Compound & Space group & Case & Method & Remark & Smallest-magnitude principal value of the ¹⁴N hyperfine tensor [MHz] & Principal component of A(¹⁴N) with the second-largest magnitude [MHz] & ¹⁴N hyperfine A-tensor eigenvalue with the largest absolute value [MHz] & Core spin-polarisation contribution to the ¹⁴N Fermi contact term [MHz] \\
\hline
h-boron nitride & P6_3/mmc, hexagonal & H_i–N_B, at the measured lattice, charge -2, spin 1/2, about C1 symmetry, nucleus: N with 1 N at 1.35 Å and 2 B at 1.44 to 1.51 Å, 1.35 Å from the atom with the most spin & DFT-HSE06 & - & 23.2 & 23.6 & 85.5 & -19.6 \\
wurtzite aluminum nitride & - & Co_Al, charge +1, spin 5/2, about C3v symmetry, nucleus: N with 4 Al at 1.88 to 1.91 Å, 3.08 Å from the atom with the most spin & DFT-HSE06 & - & -0.08 & -0.51 & -0.51 & -0.05 \\
wurtzite GaN & P63mc & Li on Ga's site next to S on N's site, charge 0, spin 1/2, about Cs symmetry, nucleus: N with 4 Ga at 1.94 to 1.96 Å, 3.0 Å from the atom with the most spin, mean of 2 alike & DFT-HSE06 & - & 1.20 & 1.21 & 8.32 & -2.28 \\
zircon (ZrSiO4) & - & V_O–N_O, charge +2, spin 1/2, about Cs symmetry, nucleus: N with 1 Si at 1.77 Å and 2 Zr at 2.23 to 2.28 Å, part of the defect and with the most spin & DFT-HSE06 & - & -13.0 & -14.5 & 104 & -39.7 \\
beta-Si3N4 & P63/m & Hf on Si's site next to a vacancy of N, charge 0, spin 1/2, on the N site with 3 Si at a mean 1.73 Å, about Cs symmetry, nucleus: N with 2 Si at 1.71 Å and 1 Hf at 2.07 Å, 2.07 Å from the atom with the most spin & DFT-HSE06 & - & -1.44 & -1.63 & 5.72 & -2.21 \\
hexagonal lanthanum oxide & P-3m1, trigonal & H_i–N_O, charge -1, spin 1/2, on the O site with 6 La at a mean 2.73 Å, about C3v symmetry, nucleus: N with 1 H at 1.05 Å and 6 La at 2.67 to 2.83 Å, part of the defect, 1.05 Å from the atom with the most spin & DFT-HSE06 & this charge is never the stable one & 0.75 & 0.75 & 6.50 & -1.47 \\
α-alumina & R-3c, rhombohedral & N_O–Mg_Al, charge +1, spin 1/2, about C1 symmetry, nucleus: N with 1 O at 1.42 Å, 2 Al at 1.93 to 2.06 Å and 1 Mg at 2.15 Å, part of the defect and with the most spin & DFT-HSE06 & - & -7.74 & -8.80 & 111 & -39.2 \\
ordered Hf0.5Zr0.5O2 & Pc, monoclinic & N_O–Al_Zr, polar orthorhombic phase, Hf and Zr in alternate (001) planes, charge +3, spin 1/2, on the O site with 1 Hf and 2 Zr at a mean 2.11 Å, about C1 symmetry, nucleus: N with 2 O at 1.32 to 1.35 Å and 1 Al at 1.94 Å, part of the defect and with the most spin & DFT-HSE06 & - & 8.19 & 9.51 & 115 & -34.6 \\
rock-salt magnesium oxide & - & Na_Mg–N_O, charge 0, spin 1, about C2v symmetry, nucleus: N with 5 Mg at 2.19 to 2.22 Å and 1 Na at 2.24 Å, part of the defect and with the most spin & DFT-HSE06 & - & 27.4 & -29.5 & 30.5 & -38.5 \\
m-zirconia & - & N_O–C_O, charge 0, spin 1/2, on the O site with 4 Zr at a mean 2.21 Å and the O site with 3 Zr at a mean 2.09 Å, about C1 symmetry, nucleus: N with 1 C at 1.41 Å and 3 Zr at 2.11 to 2.56 Å, part of the defect and with the most spin & DFT-HSE06 & this charge is never the stable one & -2.74 & -3.48 & 50.9 & -18.1 \\
Si2N2O & Cmc21 & N on O's site next to N on O's site, charge +1, spin 1/2, about Cs symmetry, nucleus: N with 3 Si at 1.71 to 1.74 Å, 3.66 Å from the atom with the most spin, mean of 2 alike & DFT-HSE06 & - & 2.40 & 2.45 & 4.33 & -0.48 \\